First-principles data

Q: What does LDA on r²SCAN+rVV10 geometries give for a free-standing (100) film of 6 cation layers cut from monoclinic (P21/c) Hf0.5Zr0.5O2 (Hf and Zr in alternate planes, with 2 × (O added as a peroxide) on each face per 27 Å² cell) (remark: not checked against measurements)?
A: The surface energy γ (mean of both faces, relative to the crystal and free O2 at 0 K) is 1.8 J m⁻², the excess energy over the bulk monoclinic (P21/c) polymorph and free O2 molecules at 0 K is 512.1 meV per cation, the energy of the peroxide-bearing film minus that of the bare film and the O2 consumed, per added O is -0.106 eV and the absolute vacuum-level difference between the two surfaces is 0.01 eV.

Task: estimate the r²SCAN on r²SCAN+rVV10 geometries result for an isolated slab with 3 metal-atom layers built from bulk ferroelectric Pca21 ZrO2 in the (111) orientation (P ∥ c, F⁻(ads) on the P+ face and substitutional F_O on the P− face, 1 of each per 46 Å² cell) (remark: not checked against measurements).
Answer: surface energy γ (mean of both faces, relative to the crystal and free HF and H2O at 0 K) 0.8 J m⁻², E_rel w.r.t. bulk monoclinic P21/c, HF(g) and H2O(g) at 0 K 423.4 meV per cation, E_rel of the parent crystal (reference: bulk monoclinic P21/c) 50.0 meV per cation, reaction energy ΔE_r of the bare film with HF, releasing H2O, per pair of charges placed on the faces (negative if exothermic) -2.901 eV and vacuum level offset ΔE_vac (positive polar face minus negative polar face) 0.32 eV

Task: estimate the one-shot HSE06 on r²SCAN+rVV10 orbitals and geometries result for a free-standing (-101) film of 8 cation layers cut from monoclinic (P21/c) HfO2 (with 3 HCl taken up on each face per 35 Å² cell) (remark: not checked against measurements).
Answer: surface energy γ (mean of both faces, relative to the crystal and free HCl at 0 K) -0.1 J m⁻², excess energy over the bulk monoclinic (P21/c) polymorph and free HCl molecules at 0 K -33.9 meV per cation and [E(slab + n HCl) − E(bare slab) − n E(HCl)]/n -1.153 eV